chlorinated ($\bar{1}$11)-oriented slab of monoclinic HfO$_{2}$ with 9.2 × 10¹⁴ chlorine atoms per cm², ligand transfer Cl* + Zn(CH3)2 → CH3* + ZnCl(CH3), which hands CH3 to a top Hf atom (originally bonded to 4 O and 3 Cl), 1.31 nm² cell / r²SCAN+rVV10 (remark: a far lower form of the product probably exists; includes the strain of a crowded layer; the product has a lower form) / product-state length of the new C-Hf bond: 2.28 Å